## BeHg3SeTe3 (Amm2), at 3 GPa
r2SCAN results
calculated electronic band gap: 0.19 eV

## Sn3Ge12Pb (P3m1)
r2SCAN results
lattice parameter a: 4.187 Å
unit-cell parameter c: 27.55 Å
volumetric mass density: 5.698 g/cm^3
mean nearest-neighbour distance: 2.526 Å
minimum distance from Pb to its nearest neighbors: 2.647 Å
d_max from Pb to its first coordination shell: 2.703 Å